First-principles data

At the PBEsol level, titanium aluminide in No. 123 (L1₀, (001)[100] shear, other stresses relaxed) (remark: past the first instability in r2SCAN) shows a true stress in shear at 21% strain of 16.4 GPa, a true stress in shear at 21.9% strain of 16.3 GPa and a true stress in shear at 22.8% strain of 15.8 GPa.
At the r2SCAN level, a Na–vacancy defect pair (Na(Zn)–Vac(Zn)) in sphalerite (zinc sulfide) (net charge -1 e) shows an average Bader charge of 2 Zn atoms 4.9 Å from the defect center of 0.94 e, an average Bader charge of 2 Zn atoms 5.0 Å from the defect center of 0.93 e and a Bader charge on a single Zn atom at 5.5 Å from the defect centre of 0.93 e.
According to rev-vdW-DF2, SiH3 adsorbed on Si-terminated PtSi(011) (axes b < a < c) precovered with 3.8 CH2CHCH2 per nm² (1.58 nm² cell) (remark: this method missed its lab check on clean surfaces) has a formation energy w.r.t. SiH4(g) + H2(g) of -0.51 eV and an adsorption energy difference from the bare surface (positive if weaker) of 0.39 eV.
At the r²SCAN+rVV10 level, a bilayer of MoSiGeN4 (N-Ge-N-Mo-N-Si-N from the bottom) on MoSi2N4 in AbBcBbA CbBaBbC stacking (sites lettered from the bottom, anions in capitals, strained to a common lattice) (remark: not checked against measurements) shows an E − E(AbBcBbA BaAcAaB) of 38.65 meV per unit cell, a spacing of the atomic planes bounding the van der Waals gap of 3.033 Å, an electrostatic potential of the top vacuum region relative to the bottom one of 559.4 mV, an in-plane rigid-layer mode frequency of 10.8 cm^-1, an interlayer breathing mode of rigid layers of 30.5 cm^-1 and an interlayer charge transfer (electrons moved from the lower to the upper layer) of 0.60 ×10¹² cm⁻².
At the r²SCAN on HSE06 geometries level, a Zn–Zr defect pair (Zn(In)–Zr(In)) in bixbyite indium oxide (charge +1, spin 1/2, on the In site with 6 O at a mean 2.19 Å and the In site with 6 O at a mean 2.19 Å, about C1 symmetry, nucleus: Zr with 6 O at 2.06 to 2.19 Å, part of the defect, 6.17 Å from the atom with the most spin) shows a ⁹¹Zr quadrupole coupling constant CQ of 32.8 MHz and a net spin within the atom's Voronoi cell of 0.000 electrons.
At the RPBE level, tin dioxide in No. 136 (rutile phase) shows a cell length a of 4.876 Å and a c-axis lattice parameter of 3.251 Å. As measured, it has a = 4.761, c = 3.201 Å (tetragonal, polycrystal, minority phase in sintered SnTe pellet, powder XRD Rietveld).
According to PBEsol, a (101) superlattice of rutile TiO2 and SnO2 (3 and 1 cation planes in turn, stress-free, space group Pc, the ideal rutile cell's axes) (remark: the same calculation in r2SCAN+rVV10 missed its lab check; the rutile cell can't hold a distortion that may lower it; functionals disagree on whether it's polar; the cell is polar, so this may be a frozen ferroelectric's response; undoped rutile TiO2 comes out much too soft) has a polar soft-mode frequency ωSM along a of 78 cm^-1, a frequency of the b-polarised soft phonon of 109 cm^-1, an ω_soft (E ∥ c) of 78 cm^-1, a fraction of the a-axis ionic permittivity due to the soft mode of 0.18, a fraction of the b-axis ionic permittivity due to the soft mode of 0.32 and a relative contribution of the soft mode to the lattice dielectric constant along c of 0.25.
At the r2SCAN level, BP (F-43m) with Be replacing 1.56% of the B atoms (6.7×10²⁰ cm⁻³) (periodic arrangement of neutral dopant atoms, cell size and shape as in the undoped r2SCAN bulk) (remark: not checked against measurements) shows a spin-orbit-induced change in the band-filling energy Ev − EF of the undoped host at equivalent rigid-band hole doping of 0.013 eV.
According to r2SCAN, an Al–N defect pair (Al(Zr)–N(O)) in m-zirconia (charge +3, at a 3-fold site of O, C1 symmetry, local vibrational mode: the 2nd highest of 2, an asymmetric O-N-O stretch) (remark: its lab check passed, but had no case like this) has a ν_harm(¹⁵N) − ν_harm(¹⁴N) for isotopic substitution of the defect N of -20.3 cm^-1 and a ¹⁶O → ¹⁸O isotope shift of the harmonic frequency for an O atom 1.36 Å from the defect N atom of -14.5 cm^-1.
At the r2SCAN level, H interstitial in 4:1:1 (In:Sn:Zn) amorphous In-Sn-Zn oxide (-1 charge state, H–In bond lengths 1.75 Å and 1.91 Å, shortest H···O distance 2.59 Å) (remark: a learned potential made the glass; this method's wavenumbers just missed their lab check) shows an ω_max of H (harmonic) of 1806 cm^-1 and a Bader charge on H of -0.38 e.
At the binary-encounter-Bethe (BEB) theory on G0W0 levels//ωB97X-D3(BJ) level, gaseous As(NHMe)3 (name: tris(methylamino)arsine) (remark: not checked against measurements) shows an electron-impact TICS at 10 eV of 0.527 Å², an electron-impact TICS at 12 eV of 1.60 Å², an electron-impact TICS at 15 eV of 3.75 Å², an electron-impact TICS at 20 eV of 8.43 Å², an electron-impact TICS at 30 eV of 15.1 Å² and an electron-impact TICS at 50 eV of 20.5 Å².
At the r2SCAN level, S on C's site at the C core of the Frank partial of vacancy type in SiC in P63mc (4H polytype, Burgers vector 1/4[0001], line along ⟨11-20⟩, fault plane (0001), lowest core structure found, one defect per 12.3 Å of line) (remark: this method missed its lab check in Si) shows a binding energy to the dislocation (positive = attractive) for a mid-gap Fermi level, charge state +1 at the core and +2 in the bulk of 1.84 eV, a segregation energy to the dislocation for charge state +2, sign chosen so that positive means attraction of 1.37 eV, a segregation energy to the dislocation for charge state +1, sign chosen so that positive means attraction of 2.64 eV and a segregation energy to the dislocation for charge state 0, sign chosen so that positive means attraction of 3.37 eV.
According to RPBE at r²SCAN's lattice, an Ag–Li defect pair (Ag(Zn)–Li(i)) in wurtzite zinc oxide (Cs geometry, charge q = +1) has an average Li–O bond length over 2 bonds to the defect Li of 1.850 Å.
According to HSE06, substitutional As on the Ga site (As(Ga)) in ordered Ga0.5Al0.5Sb in No. 115 (alloy with an ordered atomic arrangement) (remark: spin-orbit coupling matters here, and is left out) has an E(0/+) - E_VBM of 0.51 eV and an E_CBM - E(0/+) of 0.58 eV.
At the r2SCAN level, a Ga atom (bonded to 4 O; 3.50 Å from the defect) at an O vacancy (charge +2; the missing O was bonded to 1 In and 2 Zn; nearest metals Zn at 2.0 Å, In at 2.0 Å, Zn at 2.1 Å, Ga at 3.5 Å and In at 3.7 Å) in amorphous phase of In-Ga-Zn-O with 1:2:1 cation stoichiometry (remark: such values missed their lab check; a learned potential made the glass; includes a lasting rearrangement of the glass; the sign means little, as η is near 1) shows a ⁷¹Ga C_Q of 18.7 MHz and a quadrupole asymmetry parameter η of 0.97.
At the r2SCAN level, an O atom (bonded to 3 In and 1 Zn; 2.57 Å from the defect) at an O vacancy holding one H (charge -1; as H on metal; the missing O was bonded to 2 In and 2 Zn; nearest metals Zn at 1.8 Å, Zn at 1.9 Å, In at 2.1 Å, In at 2.6 Å and Zn at 3.7 Å) in amorphous phase of In-Ga-Zn-O with 3:1:1 cation stoichiometry (remark: not checked against measurements; a learned potential made the glass; it may ionize in a larger cell; metals trap two of the electrons, and in HSE06 such forms are almost never as stable as charge +1; without the cell's charged background, about 0.2 eV higher per unit of positive charge; with the core hole its sign may differ) shows an initial-state O 1s binding energy relative to the average for oxygen in the defect-free film of 0.22 eV and a ΔEB(O 1s, initial state) with respect to the same site in the defect-free cell of 0.27 eV.
At the ωB97X-D3(BJ) level, the gas-phase abstraction Cu(P(CH3)3)(acac) + OH → Cu(CH3C(O)CHC(CH2)O)(P(CH3)3) + H2O (acac: acetylacetonate) shows an activation entropy ΔS‡ at 298 K and 1 bar for the doublet pathway from isolated reactants of -141.1 J/(mol K) and a zero-point energy of the doublet transition state relative to the separated reactants of -4.8 kJ/mol.
At the r2SCAN level, a free-standing 1.24 nm thick (111) film of TiSi2 in Fddd (with a the shortest axis and c the longest, 20 atomic layers, both faces Si-terminated and cut 0.28 Å above the next Si layer, with 4.4 Cl atoms/nm² adsorbed in an ordered layer on the top face) shows a DOS(EF) normalised by the number of atoms in the conductor of 0.473 states/(eV atom).
At the r²SCAN+rVV10 level, the reaction O-SiI3* + H2O → O-SiI2(OH)* + HI (co-reactant's ligand exchange; following O-H* + SiI4 → O-SiI3* + HI; the grafted Si is bonded to one O of the surface) on α-cristobalite SiO2(101) slab with 4.9 single Si–OH groups per square nanometer of surface (simulation cell of area 1.63 nm²) shows a ΔZPE‡ relative to the adsorbed pre-reaction complex of -0.07 eV, a vibrational zero-point contribution to the saddle-point energy relative to the reactants at infinite separation of 0.04 eV, a zero-point correction to the adsorption energy of the unreacted molecule of 0.11 eV and a ZPE correction to the reaction energy from separated reactants to separated products of -0.04 eV.
At the LAK on r²SCAN geometries level, an In atom (bonded to 5 O; 3.09 Å from the defect) at interstitial H (charge +1; as a hydroxyl; nearest metals Ga at 2.4 Å, In at 2.6 Å, Zn at 2.9 Å, In at 3.1 Å and In at 3.2 Å) in amorphous phase of In-Ga-Zn-O with 5:1:6 cation stoichiometry (remark: such values missed their lab check, which had only other elements; a learned potential made the glass) shows a ¹¹⁵In quadrupole coupling C_Q (eQV_zz/h) of 212 MHz.
According to r2SCAN, an O atom (neighbours Ga at 1.84 Å (which has 3 O), Ga at 1.94 Å (5 O), Zn at 2.12 Å (4 O); 2.99 Å from the defect) at an O vacancy (charge +1; the missing O was bonded to 3 Ga and 1 Zn; nearest metals Ga at 1.7 Å, Ga at 1.9 Å, Ga at 2.3 Å, Zn at 2.4 Å and Ga at 3.1 Å) in gallium zinc oxide (amorphous, 1 Ga per 2 Zn) (remark: not checked against measurements; a learned potential made the glass; this form is never the stable one in HSE06) has a ¹⁷O isotropic hfcc of -24.3 MHz, a ¹⁷O hyperfine principal value (smallest in magnitude) of -13.4 MHz, a principal value of A(¹⁷O) with the second-largest magnitude of -13.9 MHz and a principal ¹⁷O HFCC (largest in magnitude) of -45.8 MHz.
At the r2SCAN level, W-site Nb in amorphous W36Si14N50 (unweighted average over sites) (remark: not checked against measurements; a learned potential made the glass; sites were chosen for an easy hop of the host's atom) shows a binding energy of the solute–V_W pair at neighbouring sites (positive = bound) of 0.20 eV, a ΔE‡ for the hop into a neighboring W vacancy of 1.19 eV and a ΔEa vs W self-diffusion, vacancy hop (barrier difference − binding) of -0.49 eV.
According to ωB97M-V//r²SCAN+rVV10, the reaction Hf(CO)2* + 4 F* → HfF4(CO)2(g) at the added Hf atom (originally bonded to 6 F) on HfF4(100) with a single HfF4 unit added (cell area 1.52 nm²) (remark: not checked against measurements) has an etch product desorption energy of 2.46 eV.
According to optB88-vdW//rev-vdW-DF2, *Hf(NH)Br4 + *H → *Hf(NH)Br3 + *HBr on the mixed Hf/N-terminated HfN(100) surface (remark: the same calculation in rev-vdW-DF2 missed its lab check; a much lower path may exist; the path's real top is probably higher; only an estimate, as no saddle converged; a reactant or product has no intact minimum) has an energy barrier measured from the isolated adsorbed reactants of 2.43 eV.